{"compound": "CaY2O4", "space_group": "Fd-3m", "method": "DFT-HSE06", "computed minimum direct energy gap [eV]": 5.93, "computed band-gap energy (incl. SOC) [eV]": 5.81}